Within r2SCAN meta-GGA, Cu₂NbO₃ [C2/m] is found to have a mean atomic volume of 12.2 Å³/atom. TiW [Fd-3m] was studied in BEEF-vdW, where its mean atomic volume equals 16.2 Å³/atom.